DFT results

r2SCAN+rVV10 predicts that a 5-layer stack of WSe2 in AbA BcB CbC BcB AbA stacking (sites lettered from the bottom, anions in capitals) (remark: not checked against measurements) has an interlayer binding energy per unit area per interface of 22.21 meV Å⁻², a change in electrostatic potential from the bottom vacuum to the top vacuum of 0.0 mV and a 2D polarization Pz (+z upward, normal to the layers) of 0.000 pC/m.
r2SCAN+rVV10 gives a 5-layer stack of BN in Ab Bc Cb Bc Cb stacking (sites lettered from the bottom, anions in capitals) (remark: not checked against measurements) an interlayer binding energy per unit area per interface of 21.40 meV Å⁻², a change in electrostatic potential from the bottom vacuum to the top vacuum of 120.2 mV and a 2D polarization Pz (+z upward, normal to the layers) of 1.064 pC/m.
r2SCAN+rVV10 predicts that 6L-MoS2 in the AbA–BcB–CaC–AbA–BcB–CaC stacking configuration (sites lettered from the bottom, anions in capitals) (remark: not checked against measurements) has an interlayer binding energy per unit area per interface of 22.18 meV Å⁻².